Computed values

YScO₄ (010) (Cm), 5.3 Å thick film by vdW-DF3-opt1 (remark: doubtful: it includes the strain energy of another functional's geometry) → surface energy 1.57 J/m²
c-Zr₃N₄, Re incorporated on the Zr sublattice (ReZr), 1-in-12 replacement by HISS → calculated widest gap near the Fermi level 1.203 eV, calculated gap between filled and empty levels 1.203 eV, net spin moment of the cell 1 μB, largest spin moment on one atom 0.511 μB; vs measured: undoped Zr3N4 (cubic Th3P4 type, I-43d): band gap = 1.6 eV (direct; spectroscopy combined with theory, soft X-ray spectroscopy)
SnPtS₃Te (P3m1) by v2-sregTM → density of states within about 0.4 eV of the Fermi level 0.352 states/eV per atom
CaAuBi₂ (100) (P4/nmm), 11.7 Å thick film by HSE06 (remark: doubtful: it includes the strain energy of another functional's geometry) → surface energy 0.49 J/m²
YCuSb₂ (100) (P4/nmm), 10.6 Å thick film by rev-vdW-DF2 → work function 4.46 eV
HfCrAl₄ (Pmma), Sc incorporated on the Hf sublattice (ScHf), with 12.5% scandium by PBEsol → lattice constant a 7.608 Å, lattice constant b 3.921 Å, lattice constant c 6.563 Å, mean distance from the doped site to its 13 nearest neighbours 3.071 Å, change in volume per atom 0.379 %
SrCaBi₂O₆ (R3) by PBEsol+D3 → bulk modulus 104 GPa
FeCoGa (100) (I4mm), 5.7 Å thick film by PBEsol → surface energy 2.13 J/m²